Computed values

| Compound | System | Theory | Remark | Result |
|---|---|---|---|---|
| wurtzite AlN with Li on 2.08% of the cation sites and Hf on 4.17% of the cation sites | stress-free, one quasi-random Al45Hf2LiN48 cell, uniform polarization reversal through the layered hexagonal structure | DFT-LDA | not checked against measurements | ΔEsw (switching barrier) 148.9 meV per formula unit; E_reversed − E_initial (dopants fixed in place) -2.0 meV per formula unit; c-axis spontaneous polarization, half the polarization change on switching 132.1 μC cm⁻² |
| HfO2 in the polar orthorhombic Pca2_1 structure with N substituted on 3.12% and F on 3.12% of the anion sites | Hf32O60N2F2 cell at zero stress, coherent polarization reversal in which polar layers become spacers and vice versa | HSE06 on r2SCAN+rVV10 geometries | not checked against measurements; may be too low, as this method's own top may lie elsewhere; another path to the same state is lower | ΔEsw (switching barrier) 71.7 meV per formula unit |